formula, case, functional, remark, activation energy of the vacancy hop relative to W's own (barrier difference less binding) [eV]
Zr substituting for W in amorphous W₆₄B₂₀N₁₆, avg. over sites, RPBE on r²SCAN geometries, not checked against measurements; a learned potential made the glass; other atoms move most in some hops; some hops end in hardly any well; some hops differ from the host atom's; sites were chosen for an easy hop of the host's atom, -1.08
In substituting for W in amorphous W₃₉Si₂₃N₃₈, avg. over sites, PBEsol on r²SCAN geometries, not checked against measurements; a learned potential made the glass; some hops differ from the host atom's; only 1 site gave a value; sites were chosen for an easy hop of the host's atom, -0.56